DFT results

Compound & System & Functional & Remark & s-orbital spin population in the atom's PAW sphere [electrons] \\
\hline
low-density a-InGaZnO$_4$ model with ρ = 5.53 g·cm⁻³ & H atom (neighbours Zn at 1.78 Å (which has 4 O), Zn at 1.80 Å (4 O); nearest O at 2.46 and 2.51 Å) with the most spin in its sphere at interstitial H (charge 0; as H on metal; nearest metals Zn at 1.8 Å, Zn at 1.8 Å, Zn at 2.5 Å, Zn at 2.6 Å and Ga at 2.8 Å) & LAK on r²SCAN geometries & a learned potential made the glass; the structure isn't a minimum in HSE06; this form is never the stable one in HSE06 & 0.189 \\